Q: What does transition-state theory on r2SCAN+rVV10 (no better than guessing on published processes) give for the initial uptake of bis(ethylbenzene)molybdenum after the inhibitor butanethiol (100 Pa; a full layer wherever it stays) on bare TiN(100) surface versus an amorphous SiO₂ surface with 4.1 OH per nm² (precursor partial pressure 10 Pa) (remark: this method missed its lab check on sticking probabilities; first steps on ideal surfaces, not a film's selectivity; one patch of a glass that a learned potential made; the limits are for a further step that takes 1 s or no time; the slab has a lower form; this approach missed its lab check on selectivity; uptake on SiO2 is rough; uptake on TiN(100) is rough)?
A: The lower limit of log10 of the uptake rate on TiN(100) over that on SiO2 (150 °C) is -46.6, the lower limit of log10 of the uptake rate on TiN(100) over that on SiO2 (250 °C) is -37.7, the lower limit of log10 of the uptake rate on TiN(100) over that on SiO2 (350 °C) is -31.6, the upper limit of log10 of the uptake rate on TiN(100) over that on SiO2 (150 °C) is -45.1, the upper limit of log10 of the uptake rate on TiN(100) over that on SiO2 (250 °C) is -33.9 and the upper limit of log10 of the uptake rate on TiN(100) over that on SiO2 (350 °C) is -26.2.